First-principles data

formula; case; functional; remark; result
a-InGaZnO4 (low density, 5.53 g/cc); O atom (neighbours Ga at 1.81 Å (which has 4 O), Zn at 1.88 Å (4 O), Zn at 1.95 Å (4 O)), defect-free, quenched sample 6, 1 eV broadening, energy scale calibrated to ZnO's measured peak; r2SCAN with half a core hole; "not checked against measurements; a learned potential made the glass"; absorption cross-section at the only O K-edge peak 1.22 Mb
In-Ga-Zn oxide (amorphous, 5:1:3 metal atomic ratio); "O atom (neighbours Ga at 1.81 Å (which has 4 O), In at 2.10 Å (6 O), In at 2.27 Å (5 O); 3.37 Å from the defect) at an O vacancy (charge 0; the missing O was bonded to 4 In; nearest metals In at 1.8 Å, In at 1.9 Å, In at 1.9 Å, In at 3.6 Å and In at 3.7 Å), 1 eV broadening, energy scale calibrated to ZnO's measured peak"; r2SCAN with a full core hole; "not checked against measurements; a learned potential made the glass"; "X-ray absorption cross-section σ at O K-edge peak 1 of 2 0.91 Mb; σ_abs at O K-edge peak 2 of 2 0.85 Mb"
In-Ga-Zn oxide (amorphous, 1:1:2 metal atomic ratio); "O atom (neighbours Ga at 1.94 Å (which has 4 O), Zn at 2.00 Å (4 O), Zn at 2.02 Å (3 O), Zn at 2.04 Å (4 O); 2.5 Å from the defect) at an O vacancy (charge 0; the missing O was bonded to 2 In and 2 Zn; nearest metals Zn at 1.6 Å, In at 1.9 Å, In at 2.4 Å, Zn at 2.6 Å and Ga at 3.3 Å), 1 eV broadening, energy scale calibrated to ZnO's measured peak"; r2SCAN with half a core hole; "not checked against measurements; a learned potential made the glass"; "X-ray absorption cross-section σ at O K-edge peak 1 of 3 1.32 Mb; σ_abs at O K-edge peak 2 of 3 1.15 Mb; O K-edge absorption cross section at the 3rd of 3 peaks 0.53 Mb"
amorphous form of In2O3; O atom (neighbours In at 2.16 Å (which has 6 O), In at 2.17 Å (6 O), In at 2.29 Å (6 O), In at 2.32 Å (6 O), In at 2.53 Å (6 O)), defect-free, quenched sample 5, 1 eV broadening, energy scale calibrated to ZnO's measured peak; r2SCAN with half a core hole; "not checked against measurements; a learned potential made the glass"; "X-ray absorption cross-section σ at O K-edge peak 1 of 2 1.21 Mb; σ_abs at O K-edge peak 2 of 2 1.12 Mb"